DFT results

Ta at the vanadium position in MoVSe2Te2 in P-6m2, #187 (1-in-4 replacement) was studied in MVS, where its density of states within about 0.4 eV of the Fermi level equals 0.400 states/eV per atom, its spin polarisation near the Fermi level equals -6.95 %, its net spin moment of the cell equals 3.88 μB and its largest spin moment on one atom equals 1.253 μB.
Within PBEsol, a neutral Si-site vacancy (next to 2 Mo, 5 Si and 3 Ta) in TaNb2Mo2Si10 in Fmmm, #69 (cell size N_atoms = 45) is found to have a density of states within about 0.4 eV of the Fermi level of 0.360 states/eV per atom.
Within BEEF-vdW, Br at the Se position in Y8BiTe4Se3 in R-3m, #166 (1-in-6 replacement) is found to have a density of states within about 0.4 eV of the Fermi level of 0.489 states/eV per atom.
Within r²SCAN, Co6Mg3Al2Si in Immm is found to have a density of states within about 0.4 eV of the Fermi level of 0.421 states/eV per atom, a shear modulus (Hill average) of 114.7 GPa, a Young's modulus (Hill average) of 278.4 GPa, an energy of mixing from Co2MgSi and Co2MgAl in the Fm-3m structure of -21.22 meV/atom, a Poisson's ratio (Hill average) of 0.213 and a longitudinal speed of sound in a polycrystal of 7.263 km/s.
Within r²SCAN, CuGaAl in P4/nmm is found to have a density of states within about 0.4 eV of the Fermi level of 0.265 states/eV per atom.
Within optB88-vdW, Zr at the Ti position in TiMoGe4 in C2/m, #12 (1-in-6 replacement) is found to have a density of states within about 0.4 eV of the Fermi level of 0.399 states/eV per atom.
Within LDA, HfB12 in Fm-3m, #225 is found to have a density of states within about 0.4 eV of the Fermi level of 0.100 states/eV per atom.
Within TM, HfVZrCrN4 in Pmm2 is found to have a density of states within about 0.4 eV of the Fermi level of 0.355 states/eV per atom, a spin polarisation near the Fermi level of 6.79 % and a largest spin moment on one atom of 2.492 μB.
Ir at the Ga position in L21 FeCo2Ga (1-in-8 replacement) was studied in PBEsol, where its density of states within about 0.4 eV of the Fermi level equals 0.592 states/eV per atom, its spin polarisation near the Fermi level equals -20.00 %, its net spin moment of the cell equals 41.03 μB and its largest spin moment on one atom equals 2.742 μB.
Within HSE06, a neutral Zn-on-Sc antisite (next to 1 Ni, 6 Sc and 7 Zn) in Sc6NiZn5 in Cmmm (36-atom cell) is found to have a density of states within about 0.4 eV of the Fermi level of 0.494 states/eV per atom.
A neutral B interstitial in CaRh6Ge3Sb in P-6m2 (33-atom cell) was studied in PBEsol, where its density of states within about 0.4 eV of the Fermi level equals 0.393 states/eV per atom.
Within r²SCAN+rVV10, Ag at the Cu position in YCu2O4 in C2/c, #15 (1-in-8 replacement) is found to have a density of states within about 0.4 eV of the Fermi level of 0.160 states/eV per atom, a spin polarisation near the Fermi level of 59.16 %, a net spin moment of the cell of 3.998 μB and a largest spin moment on one atom of 0.578 μB.
The neutral In self-interstitial in La2Pd3InSn4 in P-4m2, #115 (cell size N_atoms = 30) was studied in r²SCAN+SOC, where its density of states within about 0.4 eV of the Fermi level equals 0.397 states/eV per atom.
Within r²SCAN, Sc at the Hf position in MgHfFe4 in F-43m, #216 (1-in-4 replacement) is found to have a density of states within about 0.4 eV of the Fermi level of 0.782 states/eV per atom, a spin polarisation near the Fermi level of -51.12 %, a net spin moment of the cell of 33.91 μB and a largest spin moment on one atom of 2.496 μB.
Within r²SCAN+SOC, Li at the Au position (12-fold site) in MgAu5Bi in P4/mmm, #123 (1-in-20 replacement) is found to have a density of states within about 0.4 eV of the Fermi level of 0.340 states/eV per atom.
GeP2 in Pa-3, #205 was studied in PBEsol, where its density of states within about 0.4 eV of the Fermi level equals 0.263 states/eV per atom.
N at the O position (site 1 of 3) in CaRuBi2O8 in P2/m, #10 (1-in-16 replacement) was studied in r²SCAN+rVV10, where its density of states within about 0.4 eV of the Fermi level equals 0.440 states/eV per atom.
Within HISS, FeSc2Si2 in Immm is found to have a density of states within about 0.4 eV of the Fermi level of 0.238 states/eV per atom.
Ag at the Pt position (next to 8 Ni and 4 Pt) in Fe3Pt2Pd2Ni3 in P4mm, #99 (25% Ag substitution) was studied in r²SCAN, where its density of states within about 0.4 eV of the Fermi level equals 0.812 states/eV per atom, its spin polarisation near the Fermi level equals -63.80 %, its net spin moment of the cell equals 24.99 μB and its largest spin moment on one atom equals 3.193 μB.
Sn12Ge29As in Cm, #8 was studied in SOGGA, where its density of states within about 0.4 eV of the Fermi level equals 0.145 states/eV per atom.
A neutral C vacancy (site 3 of 7) in Hf3Nb3TiC7 in Cm (42-atom cell) was studied in r²SCAN+SOC, where its density of states within about 0.4 eV of the Fermi level equals 0.209 states/eV per atom.
Ni at the Cr position in CuCr2O4 in Fd-3m, #227 (25% Ni substitution) was studied in r²SCAN (remark: doubtful), where its density of states within about 0.4 eV of the Fermi level equals 0.454 states/eV per atom, its spin polarisation near the Fermi level equals 99.35 %, its net spin moment of the cell equals 8 μB and its largest spin moment on one atom equals 2.368 μB.
Within PBEsol, Sb at the Te position in Ba2AuTe2F2 in P-4m2, #115 (1-in-8 replacement) is found to have a density of states within about 0.4 eV of the Fermi level of 0.404 states/eV per atom.
Within HSE06, a neutral Cu-on-Nb antisite defect (3-fold site) in Nb2CuCS2 in P3m1, #156 (cell size N_atoms = 24) is found to have a density of states within about 0.4 eV of the Fermi level of 0.226 states/eV per atom.